tetragonal Ge3O4 (P4_2/mbc, no. 135), V_{O} defect, 8g site at (0.33, 0.83, 0.25); DFT-HSE06 (remark: further charges may be stable); (+/2+) thermodynamic transition level above the valence band edge 0.69 eV; (+/2+) thermodynamic transition level below the conduction band edge 2.49 eV; (0/+) thermodynamic transition level above the valence band edge 1.23 eV; (0/+) thermodynamic transition level below the conduction band edge 1.94 eV; (-/0) thermodynamic transition level above the valence band edge 2.23 eV; (-/0) thermodynamic transition level below the conduction band edge 0.95 eV
Ca4Mg3Ag (P4/mmm), (100) surface, ending in half a plane of Ca over Mg3Ag; DFT-r2SCAN; work function Φ 2.89 eV
monoclinic Mg2C3 (C2/m, no. 12), V_{Mg} defect, at the allowed chemical potentials that minimize its formation energy; r²SCAN with HSE06 band edges (remark: further charges may be stable); formation energy at the VBM for charge state -2 4.40 eV
tetragonal ordered Ga0.5Al0.5Sb (I-42d, no. 122), Mg_{Ga} defect, at the allowed chemical potentials that minimize its formation energy; r²SCAN+rVV10 with HSE06 band edges; formation energy (E_F = E_g/2) 0.18 eV
monoclinic TiNb2C3 (10-1) surface (C2/m, no. 12), TiNb2C3 termination above TiNb2C3; DFT-r2SCAN; work function Φ 3.63 eV
trigonal ordered Cd0.5Zn0.5Se (P3m1, no. 156), In_{Cd} defect; DFT-HSE06; (0/+) thermodynamic transition level above the valence band edge 1.74 eV; (0/+) thermodynamic transition level below the conduction band edge 0.02 eV
2H-WS2 (P6_3/mmc, no. 194), H_{i}-Mo_{W} associate; DFT-HSE06; binding energy (positive if bound) for p-type limit, E_F = E_v 0.00 eV; binding energy (positive if bound) for E_F = E_v + E_g/2 0.00 eV; binding energy (positive if bound) for n-type limit, E_F = E_c 0.27 eV; binding energy (positive if bound) for neutral pair from neutral constituents 0.24 eV
monoclinic Na2Zn(OH)4 (010) surface (P2_1/c, no. 14), H termination above Na, H (out of OH2), O, OH (out of OH2) and OH, from the bulk band edges; DFT-HSE06; ionisation energy 5.70 eV